formula & system & theory & remark & shortest O–Ru bond length between adsorbate and surface [Å] & longest O-C bond length in the adsorbate [Å] & intramolecular C–H bond length of the adsorbed species [Å] & intramolecular O–H bond length of the adsorbed species [Å] \\
\hline
HCOOH* on CO-precovered Ru(101̄5), 8.9 CO nm⁻² & surface cell area 1.35 nm² & rev-vdW-DF2 & the layer rearranges into a higher form than its reference, and a lower one may exist; the search may have missed a lower arrangement of the layer & 2.18 & 1.30 & 1.10 & 1.00 \\